First-principles data

Co$_{2}$USi$_{2}$ in Fmmm, (001) biaxial strain, ε = +3% by r²SCAN -> density of states within about 0.4 eV of the Fermi energy 0.678 states/eV per atom, spin polarisation in the vicinity of the Fermi level 9.37 %, highest spin moment of any atom 2.203 μB
GaHgSbTe in R3m by SevenNet-l3i5 (machine-learned potential) -> compression modulus 31 GPa
CoNi7B4 in Amm2 by GGA-PBEsol -> mean atomic volume 8.5 Å³ per atom
Ti$_{2}$NiCo$_{6}$Si$_{2}$ in P3m1 by SevenNet-l3i5 (machine-learned potential) -> mean atomic volume 12.0 Å³ per atom
Sn$_{2}$SrTe$_{3}$ in Immm by LDA -> formation energy from the elements -0.73 eV per atom
VW2 in I4/mmm by OFR2 -> density of states within about 0.2 eV of the Fermi energy 0.447 states/eV per atom, average v$_{F}$ 6.843 10⁵ m/s
Zr$_{3}$SiO$_{8}$ in I$\bar{4}$2m by vdW-DF2 -> mean atomic volume 11.5 Å³ per atom
ordered Zn$_{0.125}$Cd$_{0.875}$Se$_{0.125}$Te$_{0.875}$ in Pmm2 by GGA-PBEsol -> calculated smallest direct gap 0.461 eV
Ba2Ag4Sn3Bi in P-4m2 by HSE06 (remark: doubtful: it includes the strain energy of another functional's geometry) -> formation energy from the elements -0.41 eV per atom
Co$_{3}$IrZr$_{2}$Si$_{4}$ in P$\bar{4}$m2 by r²SCAN -> formation energy from the elements -0.81 eV per atom
TaSe2 in R-3m, +1.6% biaxial strain in the (0001) plane, other dimensions held by rev-vdW-DF2 -> density of states within about 0.2 eV of the Fermi energy 0.586 states/eV per atom, average v$_{F}$ 4.603 10⁵ m/s, E$_{strain}$ 4.690 meV per atom, average in-plane normal stress (+ tensile, − compressive) 2.204 GPa
C3H5AuClN in P21/m, at 0.5 GPa by r²SCANh -> calculated smallest direct gap 4.541 eV
indium bismuthide (InBi) in P2/m, ordering with P2/m symmetry, 50% of pairs unlike by HSE06 -> density of states within about 0.4 eV of the Fermi energy 0.393 states/eV per atom
quartz (silicon dioxide) in P3$_{2}$21, +1.2% [11$\bar{2}$0]/[0001] shear strain by GGA-PBEsol -> median of the optical transition energies 12.79 eV, E$_{strain}$ 0.301 meV per atom, shear stress 0.637 GPa
Pd2NiSn in P4/nmm by PET-OMat-S (machine-learned potential) -> mean atomic volume 15.3 Å³ per atom
Pd$_{6}$ScSb in P4/mmm, (100) biaxial strain, ε = -1.2% by r²SCAN -> unit cell dimension c 3.979 Å, crystal density 10.60 g/cm³, average nearest-neighbor distance 2.768 Å, minimum distance from Sb to its nearest neighbors 2.782 Å, longest Sb–neighbour distance in the first coordination sphere 2.848 Å, (100) out-of-plane strain 1.148 %